{"compound": "polar o-ZrO2 co-doped on the cation sublattice with Mg (6.25%) and Ta (12.5%)", "system": "stress-free, one quasi-random Zr26Ta4Mg2O64 cell, single domain, axis 1 the long one and 3 along the polarization as counted from fluorite", "method": "r2SCAN+rVV10", "remark": "not checked against measurements", "piezoelectric constant e33 [C/m²]": -1.74, "piezoelectric constant e31 [C/m²]": -2.16, "piezoelectric constant e32 [C/m²]": -1.95, "piezoelectric constant e15 [C/m²]": -0.29, "piezoelectric constant e24 [C/m²]": 0.72}
{"compound": "wurtzite GaN co-doped with Ca (4.17% of cation sites) and Sn (4.17% of cation sites)", "system": "stress-free, one quasi-random Ga44Ca2Sn2N48 cell, single domain", "method": "HSE06", "remark": "not checked against measurements", "piezoelectric constant e33 [C/m²]": 0.85, "piezoelectric constant e31 [C/m²]": -0.43, "piezoelectric constant e15 [C/m²]": -0.31, "clamped-film piezoelectric coefficient e31,f [C/m²]": -0.67}
{"compound": "wurtzite AlN co-doped with In (16.7% of cation sites) and La (16.7% of cation sites)", "system": "stress-free, one quasi-random Al32In8La8N48 cell, single domain", "method": "r2SCAN", "remark": "not checked against measurements", "piezoelectric constant e33 [C/m²]": 1.18, "piezoelectric constant e31 [C/m²]": -0.56, "piezoelectric constant e15 [C/m²]": -0.49, "clamped-film piezoelectric coefficient e31,f [C/m²]": -0.97}
{"compound": "polar o-HfO2 co-doped on the cation sublattice with Si (6.25%) and Ti (6.25%)", "system": "stress-free, one quasi-random Hf28Si2Ti2O64 cell, single domain, axis 1 the long one and 3 along the polarization as counted from fluorite", "method": "LDA", "remark": "not checked against measurements; the polar phase is strongly distorted", "piezoelectric constant e33 [C/m²]": -2.26, "piezoelectric constant e31 [C/m²]": -1.99, "piezoelectric constant e32 [C/m²]": -1.07, "piezoelectric constant e15 [C/m²]": -0.31, "piezoelectric constant e24 [C/m²]": 1.09}
{"compound": "polar orthorhombic (Pca21) Hf0.25Zr0.75O2 with Ti on 6.25% of the cation sites", "system": "stress-free, one quasi-random Zr23Hf7Ti2O64 cell, single domain, axis 1 the long one and 3 along the polarization as counted from fluorite", "method": "r2SCAN+rVV10", "remark": "not checked against measurements", "piezoelectric constant e33 [C/m²]": -1.95, "piezoelectric constant e31 [C/m²]": -2.59, "piezoelectric constant e32 [C/m²]": -2.27, "piezoelectric constant e15 [C/m²]": -0.45, "piezoelectric constant e24 [C/m²]": 0.69}
{"compound": "polar o-Hf0.5Zr0.5O2 co-doped on the cation sublattice with Mg (6.25%) and Nb (12.5%)", "system": "stress-free, one quasi-random Hf13Zr13Nb4Mg2O64 cell, single domain, axis 1 the long one and 3 along the polarization as counted from fluorite", "method": "HSE06", "remark": "not checked against measurements", "piezoelectric constant e33 [C/m²]": -1.55, "piezoelectric constant e31 [C/m²]": -2.95, "piezoelectric constant e32 [C/m²]": -1.89, "piezoelectric constant e15 [C/m²]": -0.44, "piezoelectric constant e24 [C/m²]": 0.61}
{"compound": "polar orthorhombic (Pca21) ZrO2 with Ca on 6.25% of the cation sites and compensating vacancies on 3.12% of the O sites", "system": "(001) film at +2% biaxial strain, one quasi-random Zr30Ca2O62 cell, single domain, axis 1 the long one and 3 along the polarization as counted from fluorite", "method": "PBEsol", "remark": "not checked against measurements; the polar phase is strongly distorted; functionals disagree widely", "piezoelectric constant e33 [C/m²]": -1.38}
{"compound": "polar orthorhombic (Pca21) HfO2 with C on 1.56% of the anion sites and compensating vacancies on 1.56% of the O sites", "system": "stress-free, Hf32CO62 cell, single domain, axis 1 the long one and 3 along the polarization as counted from fluorite", "method": "PBEsol", "remark": "not checked against measurements", "piezoelectric constant e33 [C/m²]": -1.04, "piezoelectric constant e31 [C/m²]": -1.37, "piezoelectric constant e32 [C/m²]": -1.19, "piezoelectric constant e15 [C/m²]": -0.16, "piezoelectric constant e24 [C/m²]": 0.76}
{"compound": "lanthanum- and scandium-doped Pca2_1 ZrO2 with the two dopants on 6.25% and 6.25% of the cation sites respectively and 3.12% of the O sites vacant for charge compensation", "system": "stress-free, one quasi-random Zr28La2Sc2O62 cell, single domain, axis 1 the long one and 3 along the polarization as counted from fluorite", "method": "HSE06", "remark": "not checked against measurements; a more distorted form of the stress-free polar phase is lower", "piezoelectric constant e33 [C/m²]": -1.18, "piezoelectric constant e31 [C/m²]": -1.38, "piezoelectric constant e32 [C/m²]": -1.60, "piezoelectric constant e15 [C/m²]": -0.17, "piezoelectric constant e24 [C/m²]": 0.53}